{"formula": "Co at the Σ9 (221)[1-10] symmetric tilt grain boundary in fcc Rh", "case": "substitutional at Rh site, 2.31 solute atoms/nm²", "xc": "LDA", "μ(Co solute) [μB]": 1.28}
{"formula": "Co at the Σ3 (112)[1-10] symmetric tilt grain boundary in fcc Ir", "case": "substituting for Ir, 2.76 solute atoms per nm²", "xc": "r2SCAN", "remark": "the functionals differ on the solute's moment", "μ(Co solute) [μB]": 2.02}
{"formula": "Co substituting for Al at the Σ3 (112)[1-10] symmetric tilt grain boundary of L1₂ Al3Sc", "case": "solute coverage 0.61 atoms/nm²", "xc": "PBEsol", "remark": "the functionals differ on the solute's moment", "μ(Co solute) [μB]": 0.00}